Calculated properties

LAK on r2SCAN geometries run on a-InGaZnO4 model prepared by cooling at 270 K/ps, O atom (neighbours In at 2.07 Å (which has 6 O), In at 2.07 Å (4 O), In at 2.17 Å (6 O); 3.09 Å from the defect) at an O vacancy (charge +1; the missing O was bonded to 1 In, 1 Ga and 2 Zn; nearest metals Ga at 1.9 Å, In at 2.2 Å, Zn at 2.4 Å, Zn at 2.6 Å and Ga at 3.4 Å) (remark: not checked against measurements; a learned potential made the glass; this form is never the stable one in HSE06) finished: isotropic ¹⁷O hyperfine coupling = -38.3 MHz, principal ¹⁷O hyperfine value (smallest in size) = -29.1 MHz, principal ¹⁷O hyperfine value (middle in size) = -29.7 MHz, principal ¹⁷O hyperfine value (largest in size) = -55.9 MHz
HSE06 on r2SCAN geometries run on In-Ga-Zn oxide (amorphous, 1:1:2 metal atomic ratio), O atom (neighbours Ga at 1.86 Å (which has 4 O), In at 2.10 Å (5 O), In at 2.11 Å (4 O); 3.51 Å from the defect) at an O vacancy (charge +1; the missing O was bonded to 1 In, 1 Ga and 2 Zn; nearest metals Zn at 1.8 Å, In at 2.0 Å, Zn at 2.3 Å, Ga at 2.5 Å and Zn at 3.2 Å) (remark: not checked against measurements; a learned potential made the glass; it may ionize in a larger cell; this form is never the stable one in HSE06) finished: isotropic ¹⁷O hyperfine coupling = -74.9 MHz, principal ¹⁷O hyperfine value (smallest in size) = -65.6 MHz, principal ¹⁷O hyperfine value (middle in size) = -65.9 MHz, principal ¹⁷O hyperfine value (largest in size) = -93.3 MHz